Computed values

| crystal | symmetry | method | result | lab value |
|---|---|---|---|---|
| rhombohedral Gd₂Pt₆H | R3m | DFT (r2SCAN) | density 17.14 g cm⁻³; cohesive energy 5.84 eV per atom | - |
| TiTe3 | P21/m | rev-vdW-DF2 | density 6.18 g cm⁻³; energy relative to competing phases 118 meV per atom; N(E_F) 0.67 per eV per atom | - |
| orthorhombic SrNiSi | Pnma | DFT (r2SCAN) | density 4.25 g cm⁻³; cohesive energy 4.19 eV per atom; N(E_F) 0.382 per eV per atom | - |
| chalcopyrite CdSiAs2 | I-42d | DFT (r2SCAN) | density 5.04 g cm⁻³; energy relative to competing phases -48 meV per atom; cohesive energy 3.07 eV per atom | density = 5.12 g/cm³ (chalcopyrite, 298 K, X-ray) |
| trigonal Ba₂TeF₂ | P-3m1 | r²SCAN+rVV10 | density 5.14 g cm⁻³; energy relative to competing phases 101 meV per atom; cohesive energy 5.04 eV per atom | - |
| orthorhombic Ac₂Pt | Pnma | DFT (r2SCAN) | density 10.91 g cm⁻³; energy relative to competing phases 80 meV per atom; cohesive energy 5.06 eV per atom; N(E_F) 1.01 per eV per atom | - |
| BaNiSn2 | Cmcm | DFT (r2SCAN) | density 6.86 g cm⁻³; energy relative to competing phases 31 meV per atom; cohesive energy 3.82 eV per atom; N(E_F) 0.58 per eV per atom | - |
| orthorhombic magnesium hydroxide bromide (Mg(OH)Br) | Pnma | r²SCAN+rVV10 | density 3.42 g cm⁻³; energy relative to competing phases -14 meV per atom; cohesive energy 3.99 eV per atom | - |